First-principles data

Cl impurity at the coincidence-matched Mo(110)/bilayer-graphene heterointerface, 1 solute per 1.12 nm², 16:22 surface-cell coincidence, twist 6.2°, graphene strain -0.1% and -2.6% | r2SCAN+rVV10 (remark: not checked against measurements; an idealized interface, with no sites tried inside the graphene; a lower, rearranged form isn't counted) | free-surface segregation energy from a substitutional site in bulk Mo (negative if bound) (solute on the Mo fracture surface): -6.33 eV
(111)-oriented Si slab terminated with one H per top atom and then given 5.2 Br-for-H substitutions per nm², recoil ejection of SiBr from the surface, kick along the outward normal to the group SiBr as a whole, which has 3 Si-Si bonds to the surface and whose Si lies 2.23 Å below the highest atom, 1.15 nm² cell at 0 K, one trajectory after a recoil of 16.42 eV, the departing fragment being the kicked atoms with any ligands that hung on them, less any that have broken away | r2SCAN molecular dynamics | force pulling the departing fragment back (at 9.63 fs): 3.19 eV/Å | force pulling the departing fragment back (at 19.78 fs): 4.51 eV/Å | force pulling the departing fragment back (at 30.3 fs): 4.01 eV/Å | force pulling the departing fragment back (at 41.35 fs): 2.55 eV/Å | force pulling the departing fragment back (at 54.94 fs): 2.04 eV/Å | force pulling the departing fragment back (at 67.28 fs): 2.03 eV/Å
O3 adsorbed on diamond(111), with one H on each top C atom, coverage 1.14 per nm², intact | r2SCAN+rVV10 (remark: the gap nearly closes, so it's sensitive to the cell and method) | net Bader charge on the adsorbate: -0.41 e | vacuum level shift on adsorption: 1.52 eV | magnitude of the adsorbate's Hirshfeld spin moment: 0.40 μB
AlH(CH3)2 on Cp-covered NiAl(110) (mixed Al/Ni termination, initially 3.7 Cp ligands per nm²), cell cross-section 1.64 nm^2 | RPBE//rev-vdW-DF2 (remark: the same calculation in rev-vdW-DF2 missed its lab check on clean surfaces; the layer rearranges into a higher form than its reference, and a lower one may exist) | adsorption energy (negative if bound): -0.27 eV
atomic Cl adsorbed on Si-terminated C54-TiSi2(111) precovered with 10.3 CH3 per nm², cell cross-section 1.36 nm^2 | rev-vdW-DF2 (remark: this method missed its lab check on clean surfaces; the surface itself rearranges; the layer rearranges into a higher form than its reference, and a lower one may exist; an adsorbed state may be short-lived; the layer has a lower arrangement that the search missed; may include a further rebuilding of the surface) | adsorption energy (negative if bound): -3.01 eV
the product complex of the gas-phase ligand exchange In(CH3)3 + SnCl4 → In(CH3)2Cl + Sn(CH3)Cl3, singlet | ωB97X-D3(BJ) | In-C distance (bond that the reaction breaks): 4.32 Å | In-C Mayer bond order (bond that the reaction breaks): 0.00 | Sn-Cl distance (bond that the reaction breaks): 2.80 Å | Sn-Cl Mayer bond order (bond that the reaction breaks): 0.38 | In-Cl distance (bond that the reaction forms): 2.47 Å | In-Cl Mayer bond order (bond that the reaction forms): 0.59
amorphous In-Ga-Zn-O (In:Ga:Zn = 4:1:1), H atom (neighbours In at 1.85 Å (which has 5 O), In at 2.19 Å (5 O); nearest O at 2.61 and 2.73 Å) at an O vacancy holding one H (charge +1; as H on metal; the missing O was bonded to 3 In; nearest metals In at 2.1 Å, In at 2.3 Å, In at 2.5 Å, In at 3.1 Å and In at 3.2 Å) | LAK on r2SCAN geometries (remark: such values missed their lab check, which had only other elements; a learned potential made the glass) | quadrupole coupling C_Q of ²H: 0.040 MHz | field-gradient asymmetry η: 0.45
wet-etch cleavage of the Ge–O bond of Ge(GeH3)3–OGeH3 (Ge native-oxide cluster model) by HCl(aq), +3 explicit H2O, [preassociated etchant] = 1 M, direct path, no adduct, not the lowest found | LC-ωPBE-D3(BJ)/SMD//B3LYP-D4 (remark: this method missed its lab check) | Gibbs energy barrier at 25 °C (largest rise from the reactants or any minimum reached first): 25.8 kJ/mol
pristine (10-10) face of AlN, ordered monolayer of the thiol C12H10S (R-SH → RS* + H*, R = biphenyl-4-yl, H* on a surface anion), packing density 2.59 molecules/nm², 2 per supercell | rev-vdW-DF2 (remark: this kind of calculation missed its lab check) | monolayer thickness (from the uncoated surface's top atom to the molecules', not counting H): 6.8 Å
aqueous cleavage of the Si-Ge bond of Si(OH)-Ge at a corner of a ten-atom cage cut from silicon and capped with H, as on a (111) face, with Si elsewhere (a cluster model of SiGe) by F⁻, associative pathway, 3 additional explicit waters, etchant concentration 1 mol/L | PBE0-D3(BJ)/SMD//B3LYP-D4 (remark: this method missed its lab check) | Gibbs energy of the reactant complex relative to the separated reactants (25 °C): 17.3 kJ/mol | Gibbs energy of the first transition state relative to the separated reactants (Si-F forms, 25 °C): 46.0 kJ/mol | Gibbs energy of the first intermediate relative to the separated reactants (adduct, 25 °C): 30.5 kJ/mol | Gibbs energy of the second intermediate relative to the separated reactants (with the bond broken and a new group on the center, 25 °C): 29.0 kJ/mol | Gibbs energy of the third transition state relative to the separated reactants (H transfer, 25 °C): 60.0 kJ/mol | Gibbs energy of the product complex relative to the separated reactants (25 °C): -6.2 kJ/mol
N(CH3)2 ligand loss from adsorbed Al(N(CH3)2)3, Al(N(CH3)2)3* → Al(N(CH3)2)2* + N(CH3)2*, on the Al-terminated Ni2Al3(10-11) surface | optB88-vdW//rev-vdW-DF2 (remark: this method puts whole depositions too far uphill) | reaction energy (each species adsorbed separately): -0.15 eV
aqueous conversion of [MoO2(C2HO4)2(H2O)] (distorted octahedral, singlet, ligand bound by 3 carboxyl O, protonated at carboxyl O ×2) to [MoO2(C2HO4)2(H2O)2] (octahedral, singlet, ligand bound by 2 carboxyl O, protonated at carboxyl O ×2), balanced by liquid water; ligand, in any protonation state: oxalate | PBE0-D3(BJ)/SMD//B3LYP-D4 with no outer waters (remark: not checked against measurements) | standard Gibbs energy change at 25 °C: 17.7 kJ/mol
Br-doped ZnTe (F-43m, 2.8×10²⁰ cm⁻³, 1.56% of Te sites substituted), periodically arranged neutral impurities, cell dimensions from r2SCAN+rVV10 for the undoped crystal, no spin-orbit interaction | r2SCAN (remark: not checked against measurements) | number of free electrons per dopant: 1
gas-phase dissociative ionization e⁻ + Pt(NH2)(acac) → Pt(acac) + NH2⁺ + 2 e⁻, acac: acetylacetonato | PBE0-D3(BJ)//ωB97X-D3(BJ) (remark: not checked against measurements) | thermochemical threshold energy at 0 K: 14.70 eV
corundum-type Ga2O3, Sb_Ga, q = +2 | HSE06 (partly with r2SCAN force constants) + T-matrix (remark: not checked against measurements; the defect's scattering is probably a little low; a charged defect's resonance can depend on the cell's size) | lowest resonant phonon-scattering frequency (sharp or broad, from the scattering phase shifts): 4.1 THz
a single W adatom on bare RuAl(110), unreacted with the surface | RPBE (remark: the same calculation in r2SCAN+rVV10 missed its lab check) | binding energy against the free atom (positive if bound): 5.70 eV
cleavage of Si2H6* to 2 SiH3* on Si-terminated tetragonal MoSi2(112) at 5.6 nm⁻² I precoverage, cell cross-section 1.24 nm^2 | rev-vdW-DF2 (remark: not checked against measurements; the surface itself rearranges; the search may have missed a lower arrangement of the layer) | reaction energy (each species adsorbed separately): 0.00 eV
dissociation of adsorbed (CH3)2NNH2 to adsorbed N(CH3)2 and NH2 on the Mo(110) surface with NH preadsorbed at a coverage of 10.7 nm⁻², cell cross-section 1.12 nm^2 | r2SCAN+rVV10//rev-vdW-DF2 (remark: the same calculation in rev-vdW-DF2 missed its lab check on clean surfaces' barriers; any barrier to entering the layer is left out; further bonds break past the saddle) | energy of the transition state relative to the gas-phase reactant: 0.07 eV
CF2 on a clean Ge(111) slab with a (2×2) adatom–rest-atom structure, coverage 0.60 per nm², reacted: its C on 2 Ge, inserted into a surface bond, and in the surface 1 Ge-Ge bond opened | RPBE-D3//r2SCAN+rVV10 (remark: the same calculation in r2SCAN+rVV10 missed its lab check; other products may be lower) | reactive adsorption energy from the gas (negative if exothermic): -1.84 eV
WO3 (P21/c), Fe_i, under the most favourable growth conditions for the dopant, Δμ_Fe = -0.79 eV relative to the elemental phase | r2SCAN with HSE06 band edges (remark: a lower state may be missing; not checked against measurements) | formation energy with Fermi level at valence band top (charge +4): -8.29 eV | formation energy with Fermi level at valence band top (charge +3): -7.45 eV | formation energy with Fermi level at valence band top (charge +2): -4.94 eV | formation energy with Fermi level in mid gap: -2.79 eV
a-In-Zn-O (cation ratio In:Zn = 1:3), In atom (bonded to 5 O; 3.37 Å from the defect) at an O vacancy holding two H (charge 0; as two H on metals; the missing O was bonded to 4 Zn; nearest metals Zn at 1.7 Å, Zn at 2.0 Å, Zn at 2.5 Å, Zn at 3.1 Å and Zn at 3.4 Å) | r2SCAN (remark: not checked against measurements; a learned potential made the glass; includes a lasting rearrangement of the glass; with the core hole its sign may differ) | initial-state In 1s binding-energy shift (relative to its element's mean in the defect-free film): -0.07 eV | initial-state In 1s binding-energy shift (relative to the same atom without the defect): 0.02 eV
monoclinic As2Se3 (P21/c), Pd on As's site, on the 4e site with 3 Se neighbours at a mean 2.42 Å | DD-RSH-CAM | emission width at 300 K (electron capture at charge 0): 0.31 eV
SiO2(101) surface (α-cristobalite) bearing 4.9 OH/nm² as single silanols, reaction O-V(NEtMe)3* + H2O → O-V(NEtMe)2(OH)* + HNEtMe (co-reactant's ligand exchange; following O-H* + V(NEtMe)4 → O-V(NEtMe)3* + HNEtMe; the grafted V is bonded to one O of the surface), periodic surface cell, 1.63 nm² | ωB97M-V//r2SCAN+rVV10 (remark: not checked against measurements) | adsorption energy before reaction (negative if bound): -0.59 eV | reaction energy (from the separated reactants to the separated products): -0.12 eV | reaction energy (from the separated reactants to the separated products, at the best site found): -0.39 eV | reaction energy (from the separated reactants to the adsorbed products, before desorption): -0.76 eV | desorption energy of the gaseous product: 0.64 eV
gas-phase dissociative electron attachment e⁻ + WCl5(NHtBu) → WCl4(NHtBu)⁻ + Cl | r2SCAN-D4//ωB97X-D3(BJ) (remark: not checked against measurements) | thermochemical threshold energy at 0 K: -0.42 eV